Simulation summary

Calculations on MnFeZn4 (space group P4/mmm) with r2SCAN yield an E_form of -0.03 eV atom⁻¹.
With r2SCAN+rVV10, we obtain for Rb2TcBr2Cl4 (space group I4/mmm) an E_form of -1.60 eV atom⁻¹.
With r2SCAN+U, we obtain for K2CeGe2O6 (space group C2/m, No. 12) an E_form of -2.38 eV atom⁻¹.
With r2SCAN, we obtain for MnPt9Sb2 (space group P4/mmm, No. 123) an E_form of -0.29 eV atom⁻¹.
With r2SCAN+U, we obtain for Ba2FeInO5 (space group Cmc21, No. 36) an E_form of -2.33 eV atom⁻¹.
With r2SCAN+rVV10, we obtain for Cs2CuMnS4 (space group Fddd) an E_form of -0.98 eV atom⁻¹.
With r2SCAN, we obtain for Rb4Ac3InO8 (space group R-3m, No. 166) an E_form of -2.42 eV atom⁻¹.
Calculations on La2Pd6Cu (space group C2/m) with r2SCAN yield an E_form of -0.69 eV atom⁻¹.
Calculations on RbCuFe(PO4)2 (space group P21/c, No. 14) with r2SCAN+U yield an E_form of -2.18 eV atom⁻¹.
With r2SCAN+U, we obtain for PaPu2F12 (space group C2/m, No. 12) an E_form of -4.02 eV atom⁻¹.
Calculations on Na3Li(NO3)4 (space group R32, No. 155) with r2SCAN yield an E_form of -0.97 eV atom⁻¹.
With r2SCAN, we obtain for YV6Sn2Ge4 (space group P6/mmm, No. 191) an E_form of -0.39 eV atom⁻¹.
Calculations on CHAgO2 (space group Pccn) with r2SCAN+rVV10 yield an E_form of -0.71 eV atom⁻¹.
Calculations on VNi5 (space group C2/m, No. 12) with r2SCAN yield an E_form of -0.13 eV atom⁻¹.
With r2SCAN+U, we obtain for NaFe2Mo3O12 (space group P-1, No. 2) an E_form of -1.91 eV atom⁻¹.
With r2SCAN+rVV10, we obtain for C18H14ClN3O3 (space group P-1, No. 2) an E_form of -0.17 eV atom⁻¹.
Calculations on YSCl (space group Pmmn) with r2SCAN+rVV10 yield an E_form of -2.55 eV atom⁻¹.
Calculations on Pd2Au6Al (space group C2/m) with r2SCAN yield an E_form of -0.23 eV atom⁻¹.
Calculations on Y3PdGe2 (space group Pnma, No. 62) with r2SCAN yield an E_form of -0.99 eV atom⁻¹.
With r2SCAN, we obtain for MgNb3S6 (space group P6322) an E_form of -1.42 eV atom⁻¹.
With r2SCAN, we obtain for La2Pd6Sb (space group C2/m) an E_form of -0.81 eV atom⁻¹.
With r2SCAN+rVV10, we obtain for Cs2YScSe4 (space group P-3m1, No. 164) an E_form of -1.95 eV atom⁻¹.
With r2SCAN, we obtain for La2CoIr3Si4 (space group P-4m2, No. 115) an E_form of -0.96 eV atom⁻¹.
Calculations on SrAu5Ga (space group I-4m2, No. 119) with r2SCAN yield an E_form of -0.44 eV atom⁻¹.